Within RPA@PBEsol, Co3Si2Ge (space group P-3m1) (remark: doubtful: it includes the strain energy of another functional's geometry) is found to have an energy of mixing from CoSi and CoGe in the Pm-3m structure of 18.18 meV/atom.